InAlSi2O7 in C2, monoclinic was studied in DFT-HSE06, where its calculated band gap equals 5.43 eV.
Within DFT-r2SCAN, Ag2BC2 in I4/mmm, tetragonal is found to have a density of states within about 0.2 eV of the Fermi level of 0.350 states/eV per atom.
Within PET-MAD-S 1.6 (machine-learned potential), LaYPtZn in Amm2 is found to have a lowest optical phonon at the zone centre (negative if imaginary) of 63.12 cm⁻¹.
Within PET-OMAD-S (machine-learned potential), AlTe in Fm-3m (+0.75% uniaxial strain along [001]) is found to have an energy relative to the unstrained cell of 0.432 meV/atom and a uniaxial stress, positive in tension of 0.706 GPa.
TiHf2Se3Te3 in P3m1, trigonal was studied in HSE06+D3(BJ), where its calculated band gap equals 0.00 eV.
LaCaS2F in P4/nmm, tetragonal was studied in r²SCAN+SOC, where its volume equals 22.9 Å³/atom.
Zr3NbSi2C2 in P3m1 was studied in DFT-PBEsol (remark: without LO-TO splitting), where its highest zone-center phonon equals 591 cm-1.
Within HSE06+D3(BJ), Sc4Se3SCl4 in Fmm2 (-1% biaxial strain in the (001) plane) is found to have a calculated smallest direct gap of 2.296 eV, an energy relative to the unstrained cell of 2.130 meV/atom and a mean in-plane stress, positive in tension of -1.482 GPa.
ZrRuTe in F-43m (+0.8% uniaxial strain along [111]) was studied in DFT-r2SCAN, where its lattice constant a equals 6.300 Å, its density equals 8.496 g/cm³, its mean distance to the nearest neighbour equals 2.723 Å, its shortest distance from Ru to its first shell of neighbours equals 2.722 Å, its longest distance from Ru to its first shell of neighbours equals 2.746 Å and its mean transverse strain equals -0.249 %.
NbCo3Al2 in P4/mmm (at 10 GPa) was studied in DFT-PBEsol, where its volume equals 11.5 Å³/atom.
Cd4SSe3 in R3m, rhombohedral (+2% biaxial strain in the (0001) plane) was studied in DFT-HSE06, where its calculated smallest direct gap equals 1.471 eV, its energy relative to the unstrained cell equals 6.237 meV/atom and its mean in-plane stress, positive in tension equals 1.753 GPa.
Ni2HfZrGe4 in P4mm, tetragonal was studied in DFT-PBEsol, where its formation energy equals -0.63 eV/atom.